Simulation summary

Ba3AlP3 (Cmce) | strained cells' stresses (r2SCAN) | longitudinal modulus, as AMSET was given it 71 GPa
Th3PN3 (R-3) | strained cells' stresses (r2SCAN) | longitudinal modulus, as AMSET was given it 177 GPa
Zn2TeS (I-42d), temperature: 600, bands: hse06, carriers: holes, doping: 19 | strained cells' stresses (r2SCAN) | longitudinal modulus, as AMSET was given it 102 GPa
PbCuAsO4 (P2/c), temperature: 600, bands: hse06, carriers: electrons, doping: 19 | strained cells' stresses (r2SCAN+U+rVV10) | longitudinal modulus, as AMSET was given it 74 GPa
MgCdSeS (Pna2_1), temperature: 600, bands: hse06, carriers: electrons, doping: 19 | strained cells' stresses (r2SCAN) | longitudinal modulus, as AMSET was given it 78 GPa
InSbS3 (Pnma) | strained cells' stresses (r2SCAN+rVV10) | longitudinal modulus, as AMSET was given it 61 GPa
Zn2SiTe4 (I-42m) | strained cells' stresses (r2SCAN) | longitudinal modulus, as AMSET was given it 59 GPa
Cu2MgSiTe4 (I-42m) | strained cells' stresses (r2SCAN+rVV10) | longitudinal modulus, as AMSET was given it 85 GPa
MgCd2ZnSe4 (I-4) | strained cells' stresses (r2SCAN+rVV10) | longitudinal modulus, as AMSET was given it 80 GPa
CuCd2AlS4 (I-4), temperature: 600, bands: hse06, carriers: holes, doping: 19 | strained cells' stresses (r2SCAN) | longitudinal modulus, as AMSET was given it 106 GPa
Ca3SbN (Pm-3m) | strained cells' stresses (r2SCAN) | longitudinal modulus, as AMSET was given it 135 GPa
Ga2SiS (I-42d) | strained cells' stresses (r2SCAN) | longitudinal modulus, as AMSET was given it 124 GPa
GeSiO4 (P3_121), temperature: 600, bands: hse06, carriers: electrons, doping: 19 | strained cells' stresses (r2SCAN) | longitudinal modulus, as AMSET was given it 86 GPa
Sc2UO6 (P4_2/mnm) | strained cells' stresses (r2SCAN) | longitudinal modulus, as AMSET was given it 266 GPa
SnSe (Pnma) | strained cells' stresses (r2SCAN+rVV10) | longitudinal modulus, as AMSET was given it 57 GPa
Cu2HgSiTe3S (Cm) | strained cells' stresses (r2SCAN) | longitudinal modulus, as AMSET was given it 87 GPa
Zn2SnGeP4 (I-4) | strained cells' stresses (r2SCAN) | longitudinal modulus, as AMSET was given it 143 GPa
calcite LuBO3 (R-3c), temperature: 300, carriers: electrons, doping: 19 | DFT (r2SCAN) | longitudinal modulus, as AMSET was given it 250 GPa
CsGaS2-mC16 | strained cells' stresses (r2SCAN) | longitudinal modulus, as AMSET was given it 27 GPa
Ag2GaAlO4 (P-3m1), temperature: 300, bands: hse06, carriers: holes, doping: 19 | strained cells' stresses (r2SCAN) | longitudinal modulus, as AMSET was given it 242 GPa
WSe2 (tungsten diselenide) (R3m) | strained cells' stresses (r2SCAN+rVV10) | longitudinal modulus, as AMSET was given it 100 GPa
NbSe2Br2 (P-1) | strained cells' stresses (r2SCAN+rVV10) | longitudinal modulus, as AMSET was given it 49 GPa
Si3As4 (P-43m) | strained cells' stresses (r2SCAN+rVV10) | longitudinal modulus, as AMSET was given it 131 GPa
In4S3 (Pnnm), temperature: 600, carriers: holes, doping: 19 | strained cells' stresses (r2SCAN+rVV10) | longitudinal modulus, as AMSET was given it 63 GPa
Mg3ZnTe4 (I-42m), temperature: 600, bands: hse06, carriers: electrons, doping: 19 | strained cells' stresses (r2SCAN+rVV10) | longitudinal modulus, as AMSET was given it 62 GPa
BiGa2Se4 (P4/nnc) | strained cells' stresses (r2SCAN+rVV10) | longitudinal modulus, as AMSET was given it 53 GPa
chalcopyrite cadmium tin phosphide (I-42d) | strained cells' stresses (r2SCAN) | longitudinal modulus, as AMSET was given it 107 GPa
Ba4Cu2O7 (C2/m), temperature: 900, bands: hse06, carriers: electrons, doping: 19 | strained cells' stresses (r2SCAN+U) | longitudinal modulus, as AMSET was given it 84 GPa
Cd2SnO4 (Pbam) | strained cells' stresses (r2SCAN) | longitudinal modulus, as AMSET was given it 226 GPa
Lu3CuGeSe7 (P6_3) | strained cells' stresses (r2SCAN+rVV10) | longitudinal modulus, as AMSET was given it 101 GPa
Ta2Ni3S8 (Pbam) | strained cells' stresses (r2SCAN) | longitudinal modulus, as AMSET was given it 79 GPa
BaSe2S (P-421m) | strained cells' stresses (r2SCAN+rVV10) | longitudinal modulus, as AMSET was given it 66 GPa